Simulation summary

[DFT (r2SCAN)] CrScBa2N4 [P-1]: ΔEf = -1.20 eV/atom
[r2SCAN+U+rVV10] MnCrF7 [C2221]: ΔEf = -2.67 eV/atom